Formula	Symmetry	Case	Method	Remark	Surface energy γ [J m-2]
(100)-oriented Cs2VF4 surface	I4/mmm	10.6 Å slab	PET-OMat-S (machine-learned potential)	not the ground state	0.34
Cu3Sn	I4/mmm	(100) surface, 7.7 Å film	DFT-HSE06	doubtful: it includes the strain energy of another functional's geometry	1.03